{"compound": "rhombohedral ZnAl", "space_group": "R3̄m, rhombohedral", "method": "r²SCAN", "modulus of rigidity [GPa]": 36, "elastic modulus (E) [GPa]": 95}
{"compound": "tetragonal PtZnAl₄As₄", "space_group": "I4̄, tetragonal", "method": "r²SCAN", "modulus of rigidity [GPa]": 33, "elastic modulus (E) [GPa]": 86}
{"compound": "cubic Mg₃Al₂Si₃O₁₂", "space_group": "Ia3̄d, cubic", "method": "r²SCAN", "modulus of rigidity [GPa]": 94, "elastic modulus (E) [GPa]": 239, "measured": "shear modulus 92 GPa (pyrope garnet)"}
{"compound": "CsTa2O5F", "space_group": "P41212", "method": "r²SCAN", "modulus of rigidity [GPa]": 67, "elastic modulus (E) [GPa]": 160}
{"compound": "trigonal Na₆Zr₁₄N₂₁", "space_group": "P3̄, trigonal", "method": "r²SCAN", "modulus of rigidity [GPa]": 76, "elastic modulus (E) [GPa]": 191}
{"compound": "cubic Ta₃Re₂C", "space_group": "P4₁32, cubic", "method": "r²SCAN", "modulus of rigidity [GPa]": 97, "elastic modulus (E) [GPa]": 263}
{"compound": "Nb3MoInB4", "space_group": "Immm", "method": "r²SCAN+rVV10", "modulus of rigidity [GPa]": 114, "elastic modulus (E) [GPa]": 289}
{"compound": "monoclinic CuInZr₂S₆", "space_group": "P2₁/m, monoclinic", "method": "r²SCAN+rVV10", "modulus of rigidity [GPa]": 24, "elastic modulus (E) [GPa]": 62}
{"compound": "orthorhombic V₅Ni₂Si", "space_group": "Pmm2, orthorhombic", "method": "r²SCAN", "modulus of rigidity [GPa]": 111, "elastic modulus (E) [GPa]": 283}
{"compound": "monoclinic Mo₂Al₃Si", "space_group": "C2, monoclinic", "method": "r²SCAN", "modulus of rigidity [GPa]": 90, "elastic modulus (E) [GPa]": 229}
{"compound": "monoclinic Ba₂Ca₃Si₂N₆", "space_group": "C2/m, monoclinic", "method": "r²SCAN", "modulus of rigidity [GPa]": 26, "elastic modulus (E) [GPa]": 72}
{"compound": "monoclinic Na₂GeS₃", "space_group": "P2₁/c, monoclinic", "method": "r²SCAN+rVV10", "modulus of rigidity [GPa]": 13, "elastic modulus (E) [GPa]": 33}
{"compound": "orthorhombic Tc₃Ge₂As", "space_group": "P2₁2₁2₁, orthorhombic", "method": "r²SCAN+rVV10", "modulus of rigidity [GPa]": 63, "elastic modulus (E) [GPa]": 171}
{"compound": "triclinic In₃₁MoSe₄₀S₈", "space_group": "P1, triclinic", "method": "r²SCAN+rVV10", "modulus of rigidity [GPa]": 21, "elastic modulus (E) [GPa]": 53}
{"compound": "orthorhombic ScCuSi", "space_group": "Pnma, orthorhombic", "method": "r²SCAN", "modulus of rigidity [GPa]": 68, "elastic modulus (E) [GPa]": 172}
{"compound": "tetragonal TiNb₃Al₈", "space_group": "P4/mmm, tetragonal", "method": "r²SCAN", "modulus of rigidity [GPa]": 93, "elastic modulus (E) [GPa]": 228}
{"compound": "hexagonal Mo₂GeC", "space_group": "P6₃/mmc, hexagonal", "method": "r²SCAN", "modulus of rigidity [GPa]": 83, "elastic modulus (E) [GPa]": 223}
{"compound": "monoclinic Li₂Sr₃Al₂ON₄", "space_group": "P2₁/c, monoclinic", "method": "r²SCAN", "modulus of rigidity [GPa]": 67, "elastic modulus (E) [GPa]": 162}
{"compound": "orthorhombic Ga₁₂SbAs₂P₉", "space_group": "I222, orthorhombic", "method": "r²SCAN+rVV10", "modulus of rigidity [GPa]": 54, "elastic modulus (E) [GPa]": 132}
{"compound": "trigonal Pt₈Pb", "space_group": "P3̄m1, trigonal", "system": "NSP calculation", "method": "r²SCAN", "modulus of rigidity [GPa]": 41.7, "elastic modulus (E) [GPa]": 118}
{"compound": "tetragonal CuHgBeAlTe₄", "space_group": "I4̄, tetragonal", "method": "r²SCAN+rVV10", "modulus of rigidity [GPa]": 24, "elastic modulus (E) [GPa]": 64}
{"compound": "orthorhombic In₄Ga₂O₉", "space_group": "Cmcm, orthorhombic", "method": "r²SCAN", "modulus of rigidity [GPa]": 73, "elastic modulus (E) [GPa]": 194}
{"compound": "tetragonal RbMgAs", "space_group": "P4/nmm, tetragonal", "method": "r²SCAN+rVV10", "modulus of rigidity [GPa]": 18, "elastic modulus (E) [GPa]": 45}
{"compound": "orthorhombic Cs₄Tl₂PbHg₈CdS₁₆", "space_group": "F222, orthorhombic", "method": "r²SCAN", "modulus of rigidity [GPa]": 9, "elastic modulus (E) [GPa]": 22}
{"compound": "SnMo₆Se₈ Chevrel phase", "method": "r²SCAN", "modulus of rigidity [GPa]": 23, "elastic modulus (E) [GPa]": 61}
{"compound": "tetragonal RbAg₂Se₂", "space_group": "P4/mmm, tetragonal", "method": "PBEsol", "modulus of rigidity [GPa]": 12, "elastic modulus (E) [GPa]": 32}
{"compound": "Zn2In4Se7S", "space_group": "R3m", "method": "r²SCAN", "modulus of rigidity [GPa]": 26, "elastic modulus (E) [GPa]": 69}
{"compound": "orthorhombic Mn₂Rh₄GaBi₂", "space_group": "Cmcm, orthorhombic", "method": "r²SCAN", "modulus of rigidity [GPa]": 34, "elastic modulus (E) [GPa]": 88}
{"compound": "monoclinic V₂₈O₄₃", "space_group": "P2, monoclinic", "method": "r²SCAN", "modulus of rigidity [GPa]": 68, "elastic modulus (E) [GPa]": 178}
{"compound": "tetragonal Li₂CuGeS₄", "space_group": "I4̄2m, tetragonal", "method": "r²SCAN", "modulus of rigidity [GPa]": 13, "elastic modulus (E) [GPa]": 36}
{"compound": "MnPd5Cd4", "space_group": "P2/m", "method": "r²SCAN", "modulus of rigidity [GPa]": 46, "elastic modulus (E) [GPa]": 123}
{"compound": "hexagonal HoErTaB₆", "space_group": "P6mm, hexagonal", "method": "r²SCAN+rVV10", "modulus of rigidity [GPa]": 214, "elastic modulus (E) [GPa]": 484}